First-principles data

formula & case & functional & remark & min. Ir-Ir bond distance [Å] & longest Ir-Ir bond distance [Å] & surface–adsorbate Ir–Cl bond length [Å] \\
\hline
uncovered (111) face of iridium & surface Ir atom (bonded to 9 Ir, and to Cl of the adsorbate; level with the adsorbate-free surface's top heavy atom; one of 3 alike) beside the adsorbed product of the step MoO2Cl2 → MoO2Cl* + Cl*, coverage 0.98 per nm² & r²SCAN+rVV10 & the product may have lower forms & 2.63 & 2.82 & 2.51 \\